Simulation summary

formula & symmetry & functional & result \\
\hline
BaBr₆LaNa & P-31c & r²SCAN+rVV10 & quadrupole coupling size (Ba) 7.63 MHz; highest NQR line (Ba) 3.81 MHz; field gradient Vzz (La) 0.53 ×10²¹ V/m²; field gradient's asymmetry (La) 0.00; quadrupole coupling size (La) 2.64 MHz; highest NQR line (La) 0.566 MHz \\
Ag₄AlGa₃Sr₂ & P-4m2 & DFT (r2SCAN) & quadrupole coupling size (Al) 5.42 MHz; highest NQR line (Al) 1.63 MHz \\
rubidium molybdenyl iodate & Pna2₁ & DFT (r2SCAN) & quadrupole coupling size (Mo) 4.23 MHz; highest NQR line (Mo) 1.24 MHz; field gradient Vzz (I) -53.8 ×10²¹ V/m²; field gradient's asymmetry (I) 0.07; quadrupole coupling size (I) 895 MHz; highest NQR line (I) 268 MHz \\
MoRh₃Zn₂ & P4/mmm & DFT (r2SCAN) & quadrupole coupling size (Zn) 1.19 MHz; highest NQR line (Zn) 0.356 MHz \\
C₁₀H₁₁Br₂CuNO₅S & P-1 & r²SCAN+rVV10 & quadrupole coupling size (Cu) 49.6 MHz; highest NQR line (Cu) 25.2 MHz; field gradient Vzz (S) -3.45 ×10²¹ V/m²; field gradient's asymmetry (S) 0.95; quadrupole coupling size (S) 5.78 MHz; highest NQR line (S) 3.30 MHz \\
Eu2BN2Cl & R-3m & DFT (r2SCAN) & quadrupole coupling size (B) 3.46 MHz; highest NQR line (B) 1.73 MHz; field gradient Vzz (N) -0.35 ×10²¹ V/m²; field gradient's asymmetry (N) 0.00; quadrupole coupling size (N) 0.174 MHz; highest NQR line (N) 0.131 MHz \\
RbLaSiS4 & Pnma & r²SCAN+rVV10 & quadrupole coupling size (La) 43.5 MHz; highest NQR line (La) 8.37 MHz; field gradient Vzz (Si) -1.20 ×10²¹ V/m²; field gradient's asymmetry (Si) 0.38 \\
CaCsI₆Y & P-31c & r²SCAN+rVV10 & quadrupole coupling size (Ca) 0.163 MHz; highest NQR line (Ca) 0.035 MHz; field gradient Vzz (Y) -1.13 ×10²¹ V/m²; field gradient's asymmetry (Y) 0.00; field gradient Vzz (I) 11.7 ×10²¹ V/m²; field gradient's asymmetry (I) 0.99 \\
F₅GaGe & Immm & DFT (r2SCAN) & quadrupole coupling size (Ge) 26.2 MHz; highest NQR line (Ge) 4.15 MHz \\
EuGe2I6 & C2/m & r²SCAN+rVV10 & quadrupole coupling size (Ge) 3.17 MHz; highest NQR line (Ge) 0.519 MHz \\
ScGaS2 & P63/mmc & DFT (r2SCAN) & quadrupole coupling size (Ga) 5.59 MHz; highest NQR line (Ga) 2.80 MHz; field gradient Vzz (S) 1.37 ×10²¹ V/m²; field gradient's asymmetry (S) 0.00; quadrupole coupling size (S) 2.31 MHz; highest NQR line (S) 1.15 MHz \\
K2Pd(IO3)6 & R-3 & DFT (r2SCAN) & quadrupole coupling size (I) 927 MHz; highest NQR line (I) 273 MHz \\